At the r2SCAN+rVV10 level, Rb4InI5 (I4) shows a quadrupole coupling size (In) of 33.0 MHz and a highest NQR line (In) of 5.50 MHz. At the r2SCAN+rVV10 shifted to the HSE06 gap level, AgInSnSe4 (I-4) shows a refractive index at long wavelengths of 2.77, an electronic permittivity of 7.66, a refractive index at 589 nm of 3.16, a birefringence at long wavelengths of 0.024, a birefringence at 589 nm of 0.025 and an onset of direct absorption at 1 per μm of 1.60 eV.